Computed values

| crystal | space group | case | method | remark | result | experiment |
|---|---|---|---|---|---|---|
| WSeTe | P-3m1, No. 164 | +1% biaxial strain in the (0001) plane | r2SCAN+D3(BJ) | - | lowest zone-centre optic mode frequency (negative when imaginary) 22.04 cm^-1 | - |
| Sc2MnSiN4 | P-6m2, No. 187 | - | SevenNet-l3i5 (machine-learned potential) | doubtful: it relaxed to a cell whose proportions differ from the given one's by over 8% | lowest zone-centre optic mode frequency (negative when imaginary) 68.28 cm^-1 | - |
| ordered AlSe0.5S0.5 | P-6m2, No. 187 | - | PBE+D3(BJ) | - | calculated band gap E_g 1.28 eV | - |
| HfSn3O8 | Cmmm, No. 65 | at 4.5 GPa | CHGNet 0.3.0 (machine-learned potential) | - | mean atomic volume 11.0 Å^3/atom | - |
| tungsten trisulfide (WS3) | P4/nmm, No. 129 | - | GGA-PBE | - | formation energy from the elements -0.09 eV/atom | - |
| NaLaRu2O6 | Amm2, No. 38 | +1% biaxial strain in the (001) plane | GGA-PBE | - | lattice parameter a 7.479 Å; b lattice parameter 3.264 Å; c-axis length 9.894 Å; mass density 6.326 g/cm³; mean distance to the closest neighbouring atom 2.094 Å; min. O–1NN distance 1.877 Å | - |
| HfZr3O8 | Pmm2 | -1% uniaxial strain along [010] | GGA-PBEsol | - | mean atomic volume 11.0 Å^3/atom | - |
| CuPt-ordered InGaAs2 | R3m | - | r2SCAN+D3(BJ) | - | calculated band gap E_g 0.00 eV | Ga0.5In0.5As (alloy): band gap 0.8 eV (polycrystal, 100 K, direct, n = 5e16 to 2.5e18 cm-3, photoconductivity) |
| ordered Sc0.5In0.5N | R-3m, No. 166 | +2% biaxial strain in the (10-10) plane, other dimensions held | GGA-PBE | - | strain energy per atom 12.29 meV/atom; avg. in-plane stress (+ = tension) 7.880 GPa | - |
| AlBNP | P-6m2, No. 187 | - | LDA | - | compression modulus 85 GPa | - |
| TiVO4 | I-4m2, No. 119 | started as F222 | GGA-PBE | - | mass density 3.970 g/cm³; mean distance to the closest neighbouring atom 1.929 Å; lattice parameter a 3.771 Å; c-axis length 9.576 Å; shortest interatomic distance involving V 1.922 Å | - |
| Fe2Co2Pd3Ni | P2/m, No. 10 | -0.8% biaxial strain in the (001) plane | GGA-PBE | - | longest Co–neighbour distance in the first coordination sphere 2.719 Å; lattice strain perpendicular to the (001) planes 0.495 % | - |